Simulation summary

interstitially incorporated H close to where the SiO2 film meets the 4H-SiC(11-20) substrate, 1.8 Å inside a-SiO2 from interface 1, O coordination number 1 (q = +1) and 1 (q = -1) | r2SCAN meta-GGA (remark: one site in one model; its rebonding leaves an atom further out short of a bond; the defect moves or rebonds away from this site; the H stays a proton, with its electrons on the stack's own atoms; its depth differs with its charge; the same calculation in HSE06 missed its lab check) | effective correlation energy U (charge 0): -0.56 eV